DFT results

crystal & space group & system & method & remark & result & experiment \\
\hline
trigonal Nb3SBr4Cl3 & P3m1, trigonal & - & HSE & - & computed bandgap 1.7 eV & - \\
Ba8Mn8O21 & Pm & - & PBEsol+DMFT at 600 K with no U on the anions & - & photon energy at which an insulator's DMFT absorption coefficient reaches 5 μm⁻¹ 1.5 eV; α(633 nm) from DMFT 9.2 per μm; DMFT-calculated reflectivity R at λ = 633 nm 20 %; PM-state gap in the DMFT optical-response calculation 0.9 eV; share of incident solar energy absorbed by a 200 nm thin film in DMFT 60.7 % & - \\
monoclinic NiCu2GeO5 & C2/m, monoclinic & - & r²SCAN+U & - & elastic shear modulus 49 GPa; Young's modulus of elasticity 129 GPa & - \\
ilmenite-type TiZnO3 & - & temperature: 300 & HSE & - & HSE06 lattice thermal conductivity κ_lat in the c direction at room temperature from the phonon Boltzmann equation 4.62 W/m·K & - \\
tetragonal AuRe2Hf3 & P4/mmm, tetragonal & - & the Boltzmann equation for a metal (on r²SCAN's electron-phonon coupling, with PBEsol's spin-orbit correction) & - & electron MFP at room temperature (r²SCAN, incl. SOC correction if any) 6.4 nm; phonon contribution to the electrical resistivity at room temperature 36.05 μΩ·cm; r2SCAN square-wire resistivity ρ (w = 8 nm, T = 300 K, any SOC correction included) 50.2 μΩ·cm; Drude momentum relaxation time of electrons at room temperature in r2SCAN, with any spin-orbit coupling correction included 10.0 fs; resistivity along the most resistive direction divided by that along the least resistive (r²SCAN, any spin-orbit correction included) 1.31; minimum over directions of the phonon-limited resistivity ρ at room temperature (r2SCAN, with SOC correction if any) 30.31 μΩ·cm & - \\
tetragonal Be4KP3 & P4/mmm, tetragonal & - & ensemble Monte Carlo (on r²SCAN's valleys corrected by HSE06) & - & electron drift velocity at 100 kV/cm 1.11 10⁷ cm/s & - \\
rhombohedral MoS2 & - & - & r²SCAN+rVV10 & - & theoretical density 4.91 g/cc; energy relative to the most stable decomposition products -258 meV/atom; cohesive energy 5.04 eV per atom & density 5.0098 g/cm³ (3R, single crystal); MoS2 (P63/mmc): cohesive energy 5.18 eV per atom \\
MgMn2Ga2O8 & Imm2 & - & r²SCAN+U & - & maximum magnetic moment on an individual atom 2.64 μ_B; saturation magnetic polarisation Js 0.00 T; magnetic energy difference ΔE = E_other − EFM (lowest-energy other order) -3 meV per magnetic atom & - \\
orthorhombic CuMgAs & Pnma, orthorhombic & - & r²SCAN & - & lattice thermal conductivity along the most conductive direction at room temperature (BTE, r2SCAN) 1.25 W/m·K & - \\
Ce6ScO12 & R-3 & (10-10) surface & r²SCAN & - & vacuum work function 3.1 eV & - \\
HgSbP & P3m1 & - & r²SCAN+rVV10 & - & compression modulus 38 GPa & - \\
cubic ZnTe & F-43m, cubic & - & at 0 K, r²SCAN & - & maximum clamped Pockels coefficient r^S 4.50 pm/V; constant-strain EO figure of merit n³r in the most favorable direction 98.8 pm/V; highest ratio of constant-strain n³r to relative permittivity along the field 9.39 pm/V & - \\
O3-type CrNaS2 & R-3m, rhombohedral & - & Boltzmann equation in the hybrid HSE06 & without scattering by spins & maximum-to-minimum directional phonon thermal conductivity ratio at room temperature from HSE06 3.3; smallest principal value of the lattice thermal conductivity tensor at room temperature (HSE06) 3.53 W/m·K; average lattice thermal conductivity at room temperature from the Boltzmann transport equation (HSE06) 8.94 W/m·K & - \\
monoclinic In2Ge2O7 & C2/m, monoclinic & - & HSE & - & computed min. direct gap 3.89 eV; computed Eg (with SOC) 3.89 eV; theoretical density 5.67 g/cc; energy relative to the most stable decomposition products -27 meV/atom & - \\
monoclinic NdSBr & P21/c, monoclinic & - & r²SCAN+rVV10 & - & heat of formation -2.3 eV per atom & - \\
hexagonal Sr3BO3As & P63/mmc, hexagonal & - & r²SCAN & - & heat of formation -2.6 eV per atom & - \\